[r²SCAN+rVV10] K3CaY3Sc6Ni6Bi8Se3 in P3m1: crystallographic density D_x = 6.40 g/cm^3, energy above the convex hull of competing phases = 131 meV atom⁻¹, cohesive energy E_c = 4.28 eV/atom, density of states at the Fermi level = 0.39 per eV per atom
[r2SCAN] cubic SrZrO3 in Pm-3m: calculated E_g = 3.89 eV
[r2SCAN] hexagonal Fe₃Ba₉N₁₀ in P6₃/m: crystallographic density D_x = 5.52 g/cm^3, cohesive energy E_c = 4.36 eV/atom
[HSE06] triclinic ZnTlKB₂O₅ in P1̄: calculated direct gap E_g^dir = 4.80 eV